Q: What does G0W0@ωB97X-D3(BJ)//ωB97X-D3(BJ) give for gaseous WHEt5 (name: pentaethylhydridotungsten) (remark: not checked against measurements)?
A: The binding energy of occupied level 13 (counted from the highest, with levels of like energy grouped) is 14.4 eV, the binding energy of occupied level 14 (counted from the highest, with levels of like energy grouped) is 14.7 eV, the binding energy of occupied level 15 (counted from the highest, with levels of like energy grouped) is 15.2 eV, the binding energy of occupied level 16 (counted from the highest, with levels of like energy grouped) is 15.8 eV, the binding energy of occupied level 17 (counted from the highest, with levels of like energy grouped) is 19.6 eV and the binding energy of occupied level 18 (counted from the highest, with levels of like energy grouped) is 19.9 eV.

Q: What does r2SCAN give for a nearest-neighbor V_O–Ga_Al pair in sapphire (aluminium oxide) (net spin 0 μB at charge +2 and 1 μB at charge +1, in a metastable form at charge +2) (remark: one charge is never the lowest (negative U); such values missed their lab check)?
A: The emission width at 0 K (electron capture at charge +2) is 0.67 eV.

Q: What does rev-vdW-DF2 give for the band of the C-H stretch of CH bonded to two C and Rh (the higher in wavenumber of 2 such; 4 modes per cell) at the reacting site after the step RuCp2 → Ru(C5H5)* + C5H5* on bare Rh(111) (1.0 nm² cell) (remark: not checked against measurements; the product may have lower forms)?
A: The infrared intensity (per cell, field normal to the surface) is 1.9 km/mol.

Task: estimate the r2SCAN+rVV10 result for the etch step *AsH2 + *AsH → *As + AsH3(g) (AsH3 forming from AsH2 and a neighbouring AsH; once the site has reacted with 3 HF) on clean GaAs(110) (1.35 nm² cell) (remark: not checked against measurements; a better way to the gas may need less; the product's form varies between like surfaces; the reference surface relaxed to a lower form).
Answer: desorption energy of the gaseous product 1.04 eV

Task: estimate the r2SCAN result for a Zn atom (bonded to 4 O; 3.17 Å from the defect) at interstitial H (charge -1; as a hydroxyl; nearest metals Zn at 2.6 Å, Zn at 2.7 Å, In at 2.7 Å, Ga at 3.0 Å and Zn at 3.2 Å) in a-InGaZnO (In:Ga:Zn = 2:1:2) (remark: such values missed their lab check; a learned potential made the glass; it may ionize in a larger cell; metals trap two of the electrons, and in HSE06 such forms are almost never as stable as charge +1; includes a lasting rearrangement of the glass).
Answer: quadrupole coupling C_Q of ⁶⁷Zn 20.7 MHz and field-gradient asymmetry η 0.48

Q: What does r2SCAN give for an O atom (bonded to 2 In and 1 Ga; 2.23 Å from the defect) at an O vacancy (charge +2; the missing O was bonded to 3 In and 1 Ga; nearest metals In at 2.2 Å, In at 2.3 Å, Ga at 2.4 Å, In at 2.5 Å and In at 3.3 Å) in amorphous In-Ga-Zn oxide (In:Ga:Zn = 2:1:1) (remark: not checked against measurements; a learned potential made the glass; without the cell's charged background, about 0.2 eV higher per unit of positive charge; with the core hole its sign may differ)?
A: The initial-state O 1s binding-energy shift (relative to its element's mean in the defect-free film) is 0.43 eV and the initial-state O 1s binding-energy shift (relative to the same atom without the defect) is 0.63 eV.

Task: estimate the optB88-vdW//rev-vdW-DF2 result for the reaction AlH(Cp)* → AlH* + (Cp)* on Al-terminated NiAl(100) (remark: this method puts whole depositions too far uphill; an adsorbate's ring lies on the surface, and has nearly left its metal).
Answer: reaction energy (each species adsorbed separately) -0.65 eV

Task: estimate the r2SCAN-D4//ωB97X-D3(BJ) result for the gas-phase protolysis of the iridium hexafluoroacetylacetonate Ir(hfac)(CO)₂ by N₂H₄ to Ir(NH₂NH)(CO)₂ + enol Hhfac (Hhfac: hexafluoroacetylacetone (enol), hfac: hexafluoroacetylacetonate) (remark: the same calculation in ωB97M-V missed its lab check on activation energies).
Answer: transition-state enthalpy at 298 K (relative to the separated reactants, singlet path, step 1 of 2) 40.1 kJ/mol

Task: estimate the LAK on r2SCAN geometries result for GaSb (F-43m) with Hg on 3.12% of the Ga sites (5.5×10²⁰ cm⁻³) (periodic array of neutral dopants, at the undoped r2SCAN+rVV10 lattice, no spin-orbit coupling) (remark: not checked against measurements).
Answer: Fermi level below the valence band edge 0.241 eV and Fermi level below the conduction band edge 0.919 eV

Task: estimate the HSE06 on r2SCAN geometries result for a Ga atom (bonded to 5 O; to 6 O without the defect; 2.20 Å from the defect) at an O vacancy holding two H (charge +2; as one H on metal and a hydroxyl; the missing O was bonded to 3 Ga; nearest metals Ga at 1.9 Å, Ga at 2.2 Å, Ga at 2.3 Å, In at 3.5 Å and Ga at 3.7 Å) in amorphous indium-gallium oxide (1:5 In:Ga) (remark: such values missed their lab check; a learned potential made the glass).
Answer: quadrupole coupling C_Q of ⁷¹Ga 7.8 MHz

Task: estimate the r2SCAN+rVV10 result for HBr/β-Si₃N₄(101̄0) (6.8 molecules nm⁻² adsorbed on the clean surface) (1.32 nm² cell) (remark: a rebuilt layer, which a real surface needn't reach; from a provisional projection).
Answer: mean ICOHP of the intact back bonds to Si before the modification (surface N bonded to 1 H of the added atoms) -9.57 eV and mean ICOHP of the intact back bonds to Si after the modification (surface N bonded to 1 H of the added atoms) -8.50 eV

Q: What does rev-vdW-DF2 give for ScBr₃ adsorbed on (111)-oriented, Al/Sc-terminated Al₃Sc after prior adsorption of 8.6 CH₃ per nm² (1.16 nm² cell) (remark: the layer rearranges into a higher form than its reference, and a lower one may exist)?
A: The net Bader charge on the adsorbate is -0.19 e, the work function change on adsorption is 1.91 eV and the highest harmonic wavenumber of the adsorbate is 324 cm-1.

Q: What does r2SCAN+rVV10 give for Ru on Al's site in GaAlSb2 (P-4m2) (an ordered alloy)?
A: The Bader charge of the Ru atom (defect charge +1) is -0.26 e and the Bader charge of the Ru atom (defect charge 0) is -0.27 e.

Q: What does LAK on r2SCAN geometries give for an O atom (bonded to 1 In and 2 Ga; 3.60 Å from the defect) at interstitial H (charge +1; as a hydroxyl; nearest metals Ga at 2.4 Å, In at 2.6 Å, Zn at 2.7 Å, Ga at 2.9 Å and Zn at 3.4 Å) in InGaZnO₄ in a low-density amorphous state at 5.24 g/cm³ (remark: such values missed their lab check; a learned potential made the glass)?
A: The quadrupole coupling C_Q of ¹⁷O is 4.80 MHz.

Task: estimate the RPBE ΔSCF on r2SCAN+rVV10 geometries result for a Hf atom (bonded to 4 N, and to O of the surface) of intact adsorbed Hf(NEt2)4 on (2×2)-O/Ru(0001) (0.25 ML, hcp hollow) (coverage 0.57 per nm²) (remark: not checked against measurements; less sure for a transition metal in a compound).
Answer: core-level Hf 4f7/2 binding-energy shift (relative to Hf bonded to 4 N in gaseous Hf(NEt2)4, after adding the adsorbate-free surface's work function) 0.33 eV

Task: estimate the HSE06 result for V_Si near the interface of SiO₂ on polar 4H-SiC surfaces (interface model 3) (3.2 Å into the 4H-SiC from interface 1, the Si face, (0001), of 4H-SiC against SiO2, at a site bonded to 4 C) (remark: one site in one model).
Answer: net spin moment (charge state -1) 3 μB, shortest distance across the vacancy, C-C (charge state -1) 3.30 Å and largest Hirshfeld spin of one atom, on C (charge state -1) 0.52 μB